First-principles data

| formula | case | method | remark | activation energy from the adsorbed state [eV] | apparent barrier (transition state vs. separated reactants) [eV] |
|---|---|---|---|---|---|
| SiOCH, modeled as methylated amorphous SiO2 with 2.8 Si-CH3 and 1.4 OH per nm² | reaction SiMe3(NHSiMe3) → hmds* + H* (by N-H scission, opening one of the surface's Si-O bonds; SiMe3(NHSiMe3) = hexamethyldisilazane), 1.45 nm² cell | optB88-vdW//r²SCAN+rVV10 | r2SCAN+rVV10 missed its lab check on barriers; a higher saddle may lie on the way; one patch of a glass that a learned potential made; the saddle may be that of another motion; the slab may have a lower form | 2.06 | 0.81 |